DFT results

Within PBEsol, a Cd dopant on a Zn site (site 1 of 2) in 4H-zinc(II) sulfide (1 in 16) is found to have a calculated widest gap near the Fermi level of 2.000 eV and a calculated gap between filled and empty levels of 2.000 eV. In experiments on undoped ZnS (4H, P63mc), the band gap is 3.85 eV.